Formula & Space group & Method & Incompressibility [GPa] \\
\hline
H4 Na2 Zn1 & I-42d & r²SCAN & 21 \\